H at an interstitial site in amorphous In-Ga oxide (In:Ga = 3:1 at. ratio), 180-atom sample no. 2 by DD-PBE0 (remark: a learned potential made the glass; the activation energy is too high, to judge by measurements) => minimax barrier for long-range diffusion starting at the lowest-energy site, charge state +1 1.26 eV
thermal ALD of MoSi2 on Si-terminated tetragonal MoSi2(112) from MoCl4, then SiH3N(CH3)2, doses: 10 Pa for 2 s then 100 Pa for 10 s, with 5 s purges by a mean-field microkinetic model on RPBE//rev-vdW-DF2 (worse than guessing on published processes) (remark: this model missed its lab check; some by-products' volatility is assumed; saturation is unsure, as dense layers rebuild the surface; no growth of MoSi2; that may be false, as this functional puts deposition too far uphill; not yet steady) => net areal density of Mo atoms added per cycle at 100 °C 0.00 atoms/nm², net areal density of Si atoms added per cycle at 100 °C 0.00 atoms/nm², net areal density of Mo atoms added per cycle at 200 °C 0.00 atoms/nm², net areal density of Si atoms added per cycle at 200 °C 0.00 atoms/nm²
Sc–Co pair (neutral atoms, isolated), lowest electronic state found, head-on collision, by centre-of-mass energy by scalar-relativistic LDA (remark: not checked against measurements) => minimum approach distance at an energy of 1 eV 1.333 angstrom, minimum approach distance at an energy of 3 eV 1.298 angstrom, minimum approach distance at an energy of 10 eV 1.212 angstrom, minimum approach distance at an energy of 30 eV 1.077 angstrom, minimum approach distance at an energy of 100 eV 0.876 angstrom, minimum approach distance at an energy of 300 eV 0.688 angstrom
gas-phase dissociative electron attachment e⁻ + Cu(hfac) → Cu + hfac⁻, hfac: hexafluoroacetylacetonato by ωB97M-V//ωB97X-D3(BJ) (remark: not checked against measurements) => thermodynamic threshold energy at 0 K -0.23 eV
amorphous In-Ga mixed oxide with a molar In-to-Ga ratio of 1:2, In atom (with a share of the trapped electrons; neighbours O at 2.13, 2.23, 2.32 and 2.64 Å; nearest metal In at 2.88 Å; 2.04 Å from the defect) at an O vacancy holding one H (charge -1; as H on metal; the missing O was bonded to 4 In; nearest metals In at 2.0 Å, In at 2.1 Å, In at 2.2 Å, In at 2.8 Å and Ga at 3.3 Å) by LAK on r2SCAN geometries (remark: such values missed their lab check, which had only other elements; a learned potential made the glass; metals trap two of the electrons, and in HSE06 such forms are almost never as stable as charge +1; the sign means little, as η is near 1) => quadrupole coupling constant C_Q of ¹¹⁵In 270 MHz, electric-field-gradient (EFG) asymmetry η 0.85
Ru (ruthenium) (No. 194), ledge along [-12-10] on the (10-10)-oriented surface, unreconstructed, terrace ending in a close pair of planes, one layer high, from the vicinal (20-21) surface with terraces 8.5 Å wide, lowest-energy edge termination in PBEsol, whose least coordinated atom is Ru with 8 neighbours by DFT-PBEsol => reduction in step energy per period due to relaxation 40 meV, number of extra broken bonds per step period relative to the terraces (3.15 Å cutoff) 1, unit cell length along the step edge 2.69 angstrom, h_step 2.33 angstrom
gaseous AlMe(NMe2)2, name: bis(dimethylamido)(methyl)aluminium by binary-encounter-Bethe (BEB) theory on Hartree-Fock orbitals with an ωB97M-V threshold (remark: not checked against measurements) => total cross section for ionization by electron impact at 50 eV 20.2 Å², total cross section for ionization by electron impact at 70 eV 21.4 Å², total cross section for ionization by electron impact at 100 eV 20.8 Å², total cross section for ionization by electron impact at 200 eV 16.4 Å², total cross section for ionization by electron impact at 500 eV 9.56 Å², total cross section for ionization by electron impact at 1000 eV 5.78 Å²
dissociation of P(SH)2⁺ into P(SH) and SH⁺ in the gas phase by ωB97M-V//ωB97X-D3(BJ) (remark: not checked against measurements; a ground state's spin is unsure) => dissociation energy at 0 K 5.90 eV